DFT results

Calculations on ordered AlAs0.4Sb0.6 (I-4m2, #119) (+2% biaxial strain in the (001) plane, other dimensions held) with GGA-PBEsol yield a theoretical band-gap energy of 0.68 eV.

Calculations on Sc4CS3 (I4/mmm, #139) with PET-OMAD-S (machine-learned potential) yield a lowest optical phonon frequency at Γ (imaginary shown as negative) of 120.9 cm⁻¹.

With HSE, we obtain for Cs2SnCd2Te4 (C2/m, #12) (on the lattice of Rb2SnCd2Te4) a theoretical smallest valence-to-conduction band gap at the same k-point of 1.736 eV.

Calculations on YLuV2Se8 (I-4, #82) (+1.5% biaxial strain in the (001) plane, other dimensions held) with r²SCAN yield an elastic strain energy of 5.186 meV/atom and an average in-plane stress (tensile positive) of 2.159 GPa.

With r2SCAN+D3(BJ)-ATM, we obtain for ScZn3InO6 (R3m) a theoretical band-gap energy of 1.84 eV.

With GGA-PBEsol, we obtain for Rb2MgI4 (I4/mmm, #139) (on the lattice of Cs2MgI4) (remark: without LO-TO splitting) a highest Γ-point phonon frequency of 175 cm⁻¹.

With GGA-PBEsol, we obtain for BaCaZr2O6 (Imm2) a formation energy of -3.35 eV per atom.

Calculations on Mn6Al2GaSi3 (Immm, #71) with optB88-vdW+SOC yield a N(E) within ~0.4 eV of EF of 0.643 states/eV per atom, a highest spin magnetic moment among all atomic sites of 1.978 μB and a largest orbital moment magnitude on any atom of 0.025 μB.